A neutral Ga vacancy defect (v_{Ga}) (site 2 of 3) in Ga3Al3PSb5 (P3m1) (vs. pure elements, 36 atoms/cell) was studied in DFT-LDA (remark: doubtful), where its formation energy equals 1.91 eV.